Relaxed structures from a DFT study of interstitial Ni at the 90° Shockley partial in Ge (Fd-3m)

They can include metastable forms and reference structures, such as a clean host or a free molecule. Learned potentials proposed many of the starting structures, and made any amorphous part.

The defect in the dipole's cell (Ge576Ni), relaxed in r2SCAN:
577
Lattice="19.6782 -19.7375 0.0104 21.9969 19.7375 -0.0297 0 0 16.0607" pbc="T T T"
Ge 20.507 -16.856 0.014
Ge 22.788 -16.018 0.013
Ge 15.74 -13.57 0.011
Ge 22.697 -13.56 0.009
Ge 18.056 -12.738 0.013
Ge 24.976 -12.694 0.007
Ge 11.009 -10.303 0.013
Ge 18.023 -10.271 0.009
Ge 24.95 -10.252 0.004
Ge 20.345 -9.451 0.007
Ge 20.375 -6.989 0.009
Ge 27.272 -6.996 -0.003
Ge 15.732 -6.161 0.002
Ge 22.699 -6.166 0.005
Ge 29.579 -6.196 0.021
Ge 8.613 -6.144 0.008
Ge 29.615 -3.752 0.035
Ge 36.336 -3.814 -0.009
Ge 15.834 -3.691 0.003
Ge 22.802 -3.705 0.007
Ge 3.83 -2.877 0.021
Ge 18.206 -2.881 0.003
Ge 25.132 -2.881 0
Ge 18.52 -0.428 0.009
Ge 1.132 0.414 0.033
Ge 20.855 0.415 -0.011
Ge 35.543 2.808 0.001
Ge 7.674 2.917 -0.006
Ge 21.146 2.867 0.001
Ge 14.356 3.019 0.016
Ge 23.491 3.699 -0.002
Ge 37.839 3.701 -0.001
Ge 16.658 3.764 0.003
Ge 30.658 6.061 -0.004
Ge 16.721 6.2 0.006
Ge 23.608 6.161 -0.003
Ge 33.001 6.927 -0.017
Ge 19.027 7.003 -0.002
Ge 25.951 6.973 -0.002
Ge 25.982 9.443 -0.004
Ge 12.16 9.458 -0.013
Ge 19.049 9.45 0.002
Ge 14.459 10.258 0.02
Ge 21.352 10.279 -0.007
Ge 28.314 10.263 0.008
Ge 21.317 12.736 -0.008
Ge 28.29 12.74 -0.005
Ge 16.727 13.494 -0.01
Ge 23.621 13.563 -0.011
Ge 23.525 16.023 -0.012
Ge 18.903 16.829 -0.009
Ge 3.497 -0.414 0.082
Ge 7.951 0.449 0.072
Ge 14.433 12.692 0.054
Ge 31.93 -3.006 0.181
Ge 13.923 0.641 0.275
Ge 32.527 -0.702 0.809
Ge 11.604 0.649 1.304
Ge 34.837 -0.658 1.781
Ge 11.041 3.001 1.84
Ge 12.198 -6.084 1.942
Ge 12.233 -3.578 1.875
Ge 24.329 0.404 1.944
Ge 8.717 7.065 1.938
Ge 17.059 -16.857 2.023
Ge 19.349 -16.015 2.025
Ge 19.239 -13.558 2.017
Ge 26.126 -13.528 1.998
Ge 14.507 -12.799 2.015
Ge 21.541 -12.732 2.014
Ge 14.503 -10.301 2.008
Ge 21.506 -10.275 2.011
Ge 28.378 -10.252 1.983
Ge 16.842 -9.465 2.018
Ge 30.692 -9.499 2.004
Ge 9.84 -9.44 2.021
Ge 23.808 -9.44 2.013
Ge 30.687 -7.082 2.013
Ge 16.875 -6.985 2.022
Ge 23.836 -6.989 2.012
Ge 9.845 -6.929 2.01
Ge 19.22 -6.172 2.018
Ge 26.146 -6.172 2.005
Ge 5.034 -3.687 2.034
Ge 19.325 -3.705 2.022
Ge 26.235 -3.719 2.008
Ge 35.24 -3.051 2.025
Ge 21.674 -2.878 2.011
Ge 28.548 -2.918 2.047
Ge 7.356 -2.826 2.043
Ge 14.678 -2.817 1.987
Ge 28.81 -0.457 1.969
Ge 21.96 -0.423 1.994
Ge 17.49 0.423 2.038
Ge 39.386 0.417 1.996
Ge 4.267 2.885 2.014
Ge 17.714 2.88 2.015
Ge 24.655 2.857 1.989
Ge 34.179 3.519 1.989
Ge 27.053 3.643 1.977
Ge 20.036 3.703 2.01
Ge 6.511 3.767 1.98
Ge 13.269 3.898 1.996
Ge 34.163 6.043 1.987
Ge 27.129 6.124 1.992
Ge 20.145 6.16 2.006
Ge 13.299 6.302 2.01
Ge 29.496 6.907 2.021
Ge 15.608 7.035 2.013
Ge 22.465 6.993 2.003
Ge 29.51 9.417 2.005
Ge 15.612 9.462 2.024
Ge 22.499 9.455 2.004
Ge 17.907 10.273 2.011
Ge 24.821 10.278 2.001
Ge 17.871 12.714 2.012
Ge 24.796 12.746 2
Ge 20.156 13.551 2.003
Ge 27.115 13.582 2.001
Ge 20.059 16.001 1.997
Ge 22.336 16.845 1.995
Ge 22.03 19.307 2.007
Ge 32.98 -6.305 2.115
Ge 15.176 -0.386 2.084
Ge 4.672 0.434 2.089
Ge 31.713 2.755 2.082
Ge 32.971 -3.889 2.177
Ge 7.086 -0.355 2.197
Ge 31.099 0.352 2.444
Ge 11.74 -0.357 3.607
Ge 11.13 -2.766 3.91
Ge 38.203 -0.441 3.949
Ge 27.666 0.376 3.944
Ge 35.802 0.35 3.851
Ge 9.887 3.852 3.862
Ge 9.873 6.275 3.922
Ge 20.523 -16.851 4.031
Ge 22.799 -16.01 4.032
Ge 15.732 -13.585 4.017
Ge 22.695 -13.559 4.022
Ge 18.052 -12.751 4.022
Ge 24.981 -12.729 4.016
Ge 11.008 -10.306 4.023
Ge 18.024 -10.284 4.02
Ge 24.942 -10.285 4.015
Ge 20.346 -9.461 4.019
Ge 27.234 -9.468 3.998
Ge 13.336 -9.431 4.006
Ge 20.378 -6.999 4.019
Ge 27.237 -7.041 4.011
Ge 13.352 -6.925 3.984
Ge 29.547 -6.311 4.015
Ge 22.698 -6.168 4.017
Ge 8.683 -6.057 4.028
Ge 15.714 -6.132 4.027
Ge 29.574 -3.906 4.029
Ge 22.801 -3.711 4.014
Ge 15.787 -3.65 4.035
Ge 8.671 -3.534 4.023
Ge 3.802 -2.887 4.032
Ge 18.181 -2.865 4.03
Ge 25.123 -2.887 4.01
Ge 3.482 -0.424 4.04
Ge 25.35 -0.43 3.985
Ge 1.158 0.424 4.016
Ge 20.866 0.414 4.034
Ge 28.165 2.809 4.023
Ge 35.497 2.82 3.973
Ge 14.289 2.908 3.98
Ge 21.161 2.868 4.011
Ge 7.621 3.015 4.015
Ge 16.599 3.712 4.016
Ge 23.51 3.697 3.996
Ge 37.818 3.683 3.986
Ge 16.696 6.166 4.02
Ge 23.621 6.164 4.003
Ge 33.001 6.92 4.003
Ge 19.007 6.98 4.012
Ge 25.967 6.977 3.997
Ge 12.161 7.069 4.016
Ge 19.037 9.43 4.014
Ge 12.155 9.486 4.024
Ge 26.002 9.458 4.001
Ge 14.471 10.232 4.047
Ge 21.34 10.268 4.012
Ge 28.341 10.292 4.003
Ge 21.308 12.725 4.011
Ge 28.339 12.79 4
Ge 16.728 13.507 4.034
Ge 23.609 13.552 4.006
Ge 23.506 16.009 4.002
Ge 18.911 16.841 4.006
Ge 36.35 -3.791 4.056
Ge 18.495 -0.412 4.087
Ge 14.033 0.446 4.063
Ge 30.612 3.573 4.118
Ge 30.645 6.078 4.07
Ge 14.459 12.65 4.087
Ge 31.804 -3.01 4.184
Ge 8.05 0.627 4.301
Ge 31.229 -0.659 4.732
Ge 10.36 0.639 5.343
Ge 28.911 -0.65 5.762
Ge 10.921 2.981 5.871
Ge 17.031 -16.864 6.028
Ge 19.331 -16.028 6.034
Ge 19.23 -13.567 6.032
Ge 26.125 -13.511 6.039
Ge 14.558 -12.742 6.024
Ge 21.533 -12.742 6.031
Ge 14.53 -10.263 6.011
Ge 21.495 -10.286 6.03
Ge 28.387 -10.26 6.001
Ge 23.798 -9.46 6.022
Ge 30.687 -9.465 6.039
Ge 9.838 -9.444 6.031
Ge 16.863 -9.447 6.025
Ge 16.892 -6.978 6.022
Ge 23.817 -7.013 6.026
Ge 30.683 -7.045 6.047
Ge 9.845 -6.938 6.031
Ge 19.234 -6.168 6.025
Ge 26.123 -6.209 6.018
Ge 12.193 -6.091 6.008
Ge 26.18 -3.773 6.022
Ge 5.018 -3.711 6.028
Ge 19.34 -3.707 6.024
Ge 12.221 -3.588 5.984
Ge 28.483 -3.029 6.009
Ge 21.687 -2.877 6.022
Ge 35.178 -2.93 6.032
Ge 7.319 -2.824 6.02
Ge 34.916 -0.459 5.957
Ge 21.98 -0.425 6.032
Ge 24.313 0.419 6.01
Ge 39.368 0.41 5.953
Ge 4.274 2.899 6.029
Ge 17.696 2.872 6.024
Ge 24.628 2.872 6.015
Ge 13.231 3.742 5.999
Ge 20.026 3.695 6.012
Ge 27.003 3.681 6.006
Ge 34.322 3.664 6.015
Ge 6.523 3.792 6.044
Ge 34.235 6.141 6.006
Ge 13.267 6.187 6.008
Ge 20.141 6.156 6.018
Ge 27.111 6.153 6.016
Ge 8.734 7.045 5.957
Ge 15.575 6.986 6.033
Ge 22.465 6.983 6.011
Ge 29.463 6.968 6.039
Ge 22.499 9.445 6.015
Ge 29.497 9.455 6.02
Ge 17.899 10.24 6.025
Ge 24.82 10.266 6.01
Ge 17.875 12.68 6.026
Ge 24.79 12.732 6.009
Ge 20.152 13.552 6.018
Ge 27.109 13.56 6.007
Ge 20.064 16.01 6.017
Ge 22.344 16.849 6.013
Ge 22.051 19.317 5.989
Ge 32.983 -6.273 6.091
Ge 32.959 -3.852 6.142
Ge 14.632 -2.815 6.068
Ge 6.805 -0.386 6.131
Ge 4.504 0.431 6.071
Ge 17.316 0.428 6.095
Ge 31.997 2.798 6.107
Ge 15.596 9.425 6.054
Ge 14.891 -0.347 6.203
Ge 32.636 0.391 6.401
Ge 10.23 -0.39 7.621
Ge 10.852 -2.803 7.917
Ge 27.926 0.33 7.856
Ge 36.049 0.384 7.935
Ge 9.89 3.842 7.913
Ge 20.509 -16.856 8.046
Ge 22.789 -16.017 8.044
Ge 15.745 -13.561 8.038
Ge 22.698 -13.559 8.04
Ge 18.061 -12.734 8.041
Ge 24.977 -12.693 8.037
Ge 11.01 -10.295 8.04
Ge 18.026 -10.267 8.039
Ge 24.95 -10.251 8.034
Ge 13.348 -9.453 8.021
Ge 20.347 -9.45 8.037
Ge 27.252 -9.434 8.009
Ge 13.378 -6.965 7.999
Ge 20.376 -6.988 8.038
Ge 27.272 -6.994 8.026
Ge 15.733 -6.159 8.032
Ge 22.7 -6.166 8.034
Ge 29.581 -6.195 8.049
Ge 8.614 -6.145 8.037
Ge 36.325 -3.799 8.019
Ge 8.53 -3.668 8.029
Ge 15.834 -3.69 8.033
Ge 22.801 -3.705 8.035
Ge 18.206 -2.88 8.032
Ge 25.131 -2.883 8.025
Ge 18.519 -0.428 8.039
Ge 25.504 -0.439 7.957
Ge 38.351 -0.436 7.991
Ge 20.853 0.414 8.018
Ge 28.184 2.799 7.979
Ge 35.547 2.827 8.019
Ge 7.674 2.917 8.026
Ge 21.135 2.867 8.022
Ge 14.356 3.018 8.047
Ge 30.596 3.585 8.02
Ge 23.474 3.701 8.012
Ge 37.846 3.71 8.017
Ge 16.659 3.762 8.034
Ge 30.649 6.089 8.025
Ge 16.722 6.198 8.039
Ge 23.605 6.162 8.024
Ge 9.867 6.264 7.966
Ge 33.001 6.937 8.009
Ge 12.165 7.038 8.011
Ge 19.027 7.001 8.029
Ge 25.947 6.976 8.022
Ge 19.051 9.448 8.034
Ge 25.981 9.445 8.023
Ge 12.16 9.459 8.02
Ge 21.353 10.279 8.024
Ge 28.314 10.264 8.03
Ge 21.318 12.736 8.025
Ge 28.29 12.741 8.022
Ge 16.723 13.504 8.02
Ge 23.622 13.563 8.02
Ge 23.527 16.023 8.021
Ge 18.898 16.833 8.019
Ge 29.614 -3.75 8.054
Ge 3.832 -2.878 8.052
Ge 3.499 -0.414 8.116
Ge 1.134 0.415 8.069
Ge 7.952 0.449 8.104
Ge 14.459 10.259 8.059
Ge 14.433 12.694 8.097
Ge 31.927 -2.987 8.179
Ge 13.924 0.641 8.306
Ge 32.533 -0.646 8.668
Ge 11.605 0.649 9.335
Ge 34.811 -0.627 9.771
Ge 12.234 -3.578 9.906
Ge 11.043 3.001 9.872
Ge 19.238 -13.558 10.047
Ge 26.127 -13.526 10.029
Ge 14.523 -12.779 10.044
Ge 21.54 -12.732 10.045
Ge 14.511 -10.287 10.038
Ge 21.505 -10.276 10.042
Ge 28.38 -10.246 10.014
Ge 16.848 -9.457 10.049
Ge 30.693 -9.489 10.036
Ge 23.807 -9.442 10.043
Ge 30.685 -7.069 10.046
Ge 23.833 -6.992 10.042
Ge 9.845 -6.928 10.041
Ge 19.223 -6.169 10.048
Ge 26.143 -6.177 10.035
Ge 12.199 -6.084 9.973
Ge 26.225 -3.727 10.036
Ge 35.223 -3.021 10.047
Ge 21.675 -2.878 10.041
Ge 14.679 -2.818 10.018
Ge 28.777 -0.487 9.991
Ge 21.961 -0.424 10.021
Ge 24.331 0.401 9.968
Ge 39.367 0.418 10.026
Ge 31.768 2.826 10.047
Ge 4.267 2.886 10.046
Ge 17.715 2.878 10.046
Ge 24.615 2.857 10.004
Ge 34.212 3.567 10.004
Ge 20.036 3.702 10.039
Ge 26.989 3.651 9.981
Ge 6.511 3.769 10.011
Ge 13.272 3.897 10.028
Ge 27.119 6.13 10.018
Ge 34.185 6.075 10.007
Ge 20.146 6.158 10.037
Ge 13.3 6.302 10.042
Ge 29.484 6.929 10.044
Ge 15.609 7.035 10.046
Ge 22.465 6.992 10.033
Ge 8.718 7.069 9.969
Ge 29.505 9.433 10.034
Ge 22.501 9.454 10.034
Ge 17.906 10.276 10.04
Ge 24.822 10.279 10.03
Ge 17.869 12.718 10.04
Ge 24.797 12.745 10.031
Ge 20.154 13.554 10.033
Ge 27.117 13.58 10.032
Ge 20.054 16.005 10.026
Ge 22.332 16.846 10.025
Ge 22.017 19.308 10.038
Ge 17.052 -16.855 10.051
Ge 19.345 -16.015 10.054
Ge 9.841 -9.439 10.051
Ge 16.879 -6.979 10.052
Ge 32.968 -6.263 10.144
Ge 5.036 -3.689 10.066
Ge 19.327 -3.703 10.052
Ge 28.538 -2.939 10.071
Ge 7.357 -2.827 10.074
Ge 15.177 -0.386 10.116
Ge 4.673 0.435 10.121
Ge 17.491 0.421 10.069
Ge 15.612 9.462 10.059
Ge 32.947 -3.833 10.207
Ge 7.087 -0.356 10.229
Ge 31.071 0.338 10.291
Ge 11.741 -0.357 11.639
Ge 11.131 -2.766 11.941
Ge 35.748 0.355 11.885
Ge 9.888 3.854 11.892
Ge 15.732 -13.586 12.049
Ge 24.982 -12.725 12.047
Ge 24.944 -10.281 12.046
Ge 20.346 -9.461 12.05
Ge 27.238 -9.459 12.03
Ge 13.341 -9.427 12.038
Ge 20.378 -6.999 12.05
Ge 27.243 -7.029 12.043
Ge 13.353 -6.922 12.016
Ge 22.698 -6.168 12.048
Ge 22.802 -3.711 12.045
Ge 25.124 -2.887 12.041
Ge 25.356 -0.429 12.012
Ge 38.168 -0.439 11.975
Ge 1.15 0.424 12.045
Ge 27.675 0.378 11.98
Ge 28.078 2.829 12.019
Ge 35.486 2.827 12.007
Ge 14.293 2.907 12.012
Ge 21.158 2.868 12.044
Ge 7.623 3.016 12.045
Ge 16.604 3.71 12.048
Ge 23.503 3.696 12.029
Ge 30.454 3.694 12.011
Ge 37.811 3.682 12.015
Ge 23.619 6.163 12.034
Ge 9.874 6.277 11.952
Ge 33.029 6.928 12.035
Ge 19.009 6.98 12.043
Ge 25.963 6.98 12.027
Ge 12.161 7.072 12.046
Ge 19.039 9.43 12.042
Ge 26.002 9.459 12.032
Ge 21.341 10.268 12.042
Ge 28.341 10.293 12.039
Ge 21.307 12.725 12.04
Ge 28.339 12.791 12.034
Ge 23.609 13.552 12.036
Ge 23.505 16.009 12.031
Ge 18.903 16.847 12.033
Ge 20.517 -16.851 12.061
Ge 22.795 -16.009 12.062
Ge 22.694 -13.558 12.053
Ge 18.051 -12.751 12.053
Ge 11.012 -10.299 12.056
Ge 18.024 -10.284 12.051
Ge 29.553 -6.287 12.05
Ge 8.684 -6.057 12.06
Ge 15.716 -6.13 12.058
Ge 29.58 -3.876 12.069
Ge 36.341 -3.782 12.077
Ge 15.789 -3.649 12.066
Ge 8.671 -3.535 12.054
Ge 3.801 -2.888 12.062
Ge 18.183 -2.865 12.061
Ge 3.477 -0.424 12.068
Ge 18.498 -0.412 12.117
Ge 14.035 0.445 12.094
Ge 20.87 0.413 12.065
Ni 31.411 1.653 12.122
Ge 16.698 6.163 12.051
Ge 30.656 6.152 12.102
Ge 12.154 9.491 12.054
Ge 14.466 10.249 12.074
Ge 14.447 12.672 12.112
Ge 16.722 13.516 12.056
Ge 31.79 -2.92 12.22
Ge 8.052 0.628 12.331
Ge 31.221 -0.58 12.928
Ge 10.361 0.64 13.373
Ge 28.887 -0.636 13.834
Ge 10.922 2.981 13.901
Ge 14.528 -10.269 14.044
Ge 28.388 -10.257 14.032
Ge 12.193 -6.091 14.04
Ge 12.221 -3.588 14.016
Ge 7.318 -2.824 14.05
Ge 34.921 -0.487 14.016
Ge 24.318 0.416 14.042
Ge 39.349 0.406 13.98
Ge 24.62 2.87 14.05
Ge 13.232 3.742 14.028
Ge 20.033 3.695 14.049
Ge 26.987 3.686 14.044
Ge 34.235 6.122 14.046
Ge 13.268 6.188 14.037
Ge 20.142 6.156 14.05
Ge 27.105 6.155 14.046
Ge 8.734 7.048 13.987
Ge 22.467 6.981 14.044
Ge 22.5 9.444 14.046
Ge 24.821 10.264 14.043
Ge 17.873 12.684 14.048
Ge 24.79 12.731 14.04
Ge 20.15 13.553 14.045
Ge 27.108 13.56 14.04
Ge 20.061 16.011 14.043
Ge 22.341 16.85 14.04
Ge 22.038 19.317 14.015
Ge 17.02 -16.866 14.061
Ge 19.322 -16.03 14.066
Ge 19.226 -13.57 14.064
Ge 26.125 -13.51 14.069
Ge 14.554 -12.75 14.056
Ge 21.53 -12.744 14.063
Ge 21.494 -10.287 14.061
Ge 23.797 -9.46 14.053
Ge 30.687 -9.459 14.068
Ge 9.839 -9.445 14.066
Ge 16.861 -9.45 14.056
Ge 16.891 -6.98 14.053
Ge 23.816 -7.013 14.057
Ge 30.684 -7.037 14.078
Ge 9.845 -6.939 14.064
Ge 19.233 -6.169 14.056
Ge 26.122 -6.208 14.051
Ge 32.975 -6.245 14.119
Ge 26.178 -3.773 14.057
Ge 5.017 -3.711 14.058
Ge 19.341 -3.708 14.055
Ge 28.477 -3.022 14.053
Ge 21.688 -2.878 14.054
Ge 35.188 -2.944 14.07
Ge 14.633 -2.815 14.099
Ge 21.984 -0.425 14.064
Ge 4.503 0.432 14.099
Ge 17.319 0.427 14.127
Ge 4.272 2.899 14.058
Ge 17.702 2.872 14.059
Ge 34.32 3.641 14.058
Ge 6.522 3.793 14.073
Ge 15.574 6.989 14.059
Ge 29.459 6.97 14.09
Ge 15.595 9.429 14.075
Ge 29.497 9.457 14.059
Ge 17.898 10.242 14.051
Ge 32.948 -3.816 14.168
Ge 6.805 -0.385 14.159
Ge 14.893 -0.347 14.234
Ge 32.048 2.674 14.166
Ge 32.689 0.325 14.641
Ge 10.229 -0.39 15.651
Ge 10.852 -2.803 15.947
Ge 27.915 0.346 15.911
Ge 9.889 3.842 15.941
Ge 27.251 -9.435 16.04
Ge 13.378 -6.969 16.03
Ge 25.502 -0.436 15.999
Ge 38.356 -0.441 16.032
Ge 36.053 0.365 15.988
Ge 28.204 2.809 16
Ge 30.632 3.548 16.039
Ge 9.866 6.263 15.995
Ge 12.165 7.037 16.039
Ge 13.346 -9.458 16.053
Ge 8.529 -3.668 16.059
